{"compound": "rutile TiO2", "space_group": "P42/mnm", "system": "vacancy of O, net spin 1 μB at charge +1 and 2 μB at charge 0", "method": "DD-r2SCAN", "remark": "depends on the cell's size; such values missed their lab check", "vertical photoionization energy (electron release from charge 0) [eV]": 1.11}
{"compound": "h-BN", "space_group": "P63/mmc", "system": "C on B's site, net spin 1 μB at charge 0 and 0 μB at charge -1", "method": "r2SCAN meta-GGA", "remark": "such energies were too low in their lab check", "vertical photoionization energy (electron release from charge -1) [eV]": 0.87, "vertical emission energy if radiative (hole capture at charge -1) [eV]": 3.92}
{"compound": "calcium fluoride (CaF2)", "space_group": "Fm-3m, #225", "system": "Y_Ca center, net spin 1 μB at charge 0 and 0 μB at charge -1, in a metastable form at charge -1", "method": "HISS", "remark": "one charge is never the lowest (negative U); one charge would lose its carrier to a band; such values missed their lab check", "vertical photoionization energy (electron release from charge -1) [eV]": 1.54, "vertical emission energy if radiative (hole capture at charge -1) [eV]": 9.06}
{"compound": "α-aluminum oxide", "system": "Cu_i center, net spin 1 μB at charge 0 and 0 μB at charge -1, in a metastable form at charge 0", "method": "HISS", "remark": "one charge is never the lowest (negative U); such values missed their lab check", "vertical photoionization energy (electron release from charge -1) [eV]": 4.56, "vertical emission energy if radiative (hole capture at charge -1) [eV]": 4.88}
{"compound": "wurtzite beryllia", "space_group": "P63mc, #186", "system": "B_Be center, net spin 1 μB at charge -2 and 0 μB at charge -3, in a metastable form at charge -3", "method": "HSE06 hybrid DFT", "remark": "it has rearranged away from the named sites; one charge is never the lowest (negative U); such energies were too low in their lab check", "vertical photoionization energy (electron release from charge -3) [eV]": 3.30, "vertical emission energy if radiative (hole capture at charge -3) [eV]": 6.26}
{"compound": "bixbyite indium(III) oxide", "space_group": "Ia-3, #206", "system": "Mo_In–Va_In center, on the In site with 6 O neighbours at a mean 2.19 Å and the In site with 6 O neighbours at a mean 2.19 Å, net spin 0 μB at charge +2 and 1 μB at charge +1, in a metastable form at charge +1", "method": "HISS", "remark": "one charge is never the lowest (negative U); such values missed their lab check", "vertical photoionization energy (electron release from charge +1) [eV]": 2.48}
{"compound": "hexagonal lanthana", "space_group": "P-3m1, #164", "system": "O_i center, net spin 0 μB at charge 0 and 1 μB at charge -1, in a metastable form at charge -1", "method": "r2SCAN meta-GGA", "remark": "one charge is never the lowest (negative U); depends on the cell's size; such energies were too low in their lab check", "vertical photoionization energy (electron release from charge -1) [eV]": 0.92}
{"compound": "silicon (Si)", "system": "Ge_Si–N_Si center, net spin 1 μB at charge 0 and 0 μB at charge -1", "method": "HSE06 hybrid DFT", "remark": "such energies were too low in their lab check", "vertical photoionization energy (electron release from charge -1) [eV]": 0.58, "vertical emission energy if radiative (hole capture at charge -1) [eV]": 0.56, "vertical photoionization energy (hole release from charge 0) [eV]": 1.11}